Calculated properties

Hf2AlBi3 (P-4m2) by r2SCAN meta-GGA → resistivity–mean free path product along the worst axis 66.2 ×10⁻¹⁶ Ω m²
Ta6O13 (C2/m) by r2SCAN meta-GGA → resistivity–mean free path product along the worst axis 184 ×10⁻¹⁶ Ω m²
SrMg6Si2 (P4/mmm) by r2SCAN meta-GGA → resistivity–mean free path product along the worst axis 20.5 ×10⁻¹⁶ Ω m²
Ca3YZn4 (P4/mmm) by r2SCAN meta-GGA → resistivity–mean free path product along the worst axis 18.3 ×10⁻¹⁶ Ω m²
MoAlB MAB phase (Cmcm) by r2SCAN meta-GGA → resistivity–mean free path product along the worst axis 65.5 ×10⁻¹⁶ Ω m²
Cr4InGeN2 (P-6m2) by r2SCAN meta-GGA → resistivity–mean free path product along the worst axis 128 ×10⁻¹⁶ Ω m²
perovskite PbRuO3 (Pnma) by r2SCAN meta-GGA → resistivity–mean free path product along the worst axis 27.1 ×10⁻¹⁶ Ω m², transport spin polarization -100 %
La5NiGe3 (P63/mcm) by r2SCAN meta-GGA → resistivity–mean free path product along the worst axis 48.2 ×10⁻¹⁶ Ω m²
Ba2Pt6BP (R-3m) by r2SCAN meta-GGA → resistivity–mean free path product along the worst axis 78.3 ×10⁻¹⁶ Ω m²
Lu4CoB13 (P4/mnc) by r2SCAN meta-GGA → resistivity–mean free path product along the worst axis 29.0 ×10⁻¹⁶ Ω m²
LaSc2Cu2Ga2 (R-3m) by r2SCAN meta-GGA → resistivity–mean free path product along the worst axis 37.8 ×10⁻¹⁶ Ω m²
Mn2Ni (Pnma) by r2SCAN meta-GGA → resistivity–mean free path product along the worst axis 43.3 ×10⁻¹⁶ Ω m²
Sr8InAl2 (Immm) by r2SCAN meta-GGA → resistivity–mean free path product along the worst axis 97.1 ×10⁻¹⁶ Ω m², transport spin polarization 13 %
Pd5HgAs (P4/mmm) by r2SCAN meta-GGA → resistivity–mean free path product along the worst axis 15.7 ×10⁻¹⁶ Ω m²
Nb2Mn3Pt (P63/mmc) by r2SCAN meta-GGA → resistivity–mean free path product along the worst axis 31.1 ×10⁻¹⁶ Ω m²
Ca8IrPd2 (C2/m) by r2SCAN meta-GGA → resistivity–mean free path product along the worst axis 32.0 ×10⁻¹⁶ Ω m²
AgPbBr4 (P21/c) by r²SCAN+rVV10 → resistivity–mean free path product along the worst axis 80.0 ×10⁻¹⁶ Ω m²
Nb5H4 (I4/m) by r2SCAN meta-GGA → resistivity–mean free path product along the worst axis 20.1 ×10⁻¹⁶ Ω m²
Sr2PtP (P21/m) by r²SCAN+rVV10 → resistivity–mean free path product along the worst axis 67.6 ×10⁻¹⁶ Ω m²
Ba6Sr7 (R-3m) by r2SCAN meta-GGA → resistivity–mean free path product along the worst axis 132 ×10⁻¹⁶ Ω m², transport spin polarization 7 %
Ni5Te (P-62m) by r2SCAN meta-GGA → resistivity–mean free path product along the worst axis 14.5 ×10⁻¹⁶ Ω m²
La4Sn2P (C2/m) by r2SCAN meta-GGA → resistivity–mean free path product along the worst axis 54.4 ×10⁻¹⁶ Ω m², transport spin polarization 17 %
PtGeSi (P21/c) by r2SCAN meta-GGA → resistivity–mean free path product along the worst axis 20.6 ×10⁻¹⁶ Ω m²
La2YSe3 (P-3m1) by r²SCAN+rVV10 → resistivity–mean free path product along the worst axis 14.3 ×10⁻¹⁶ Ω m²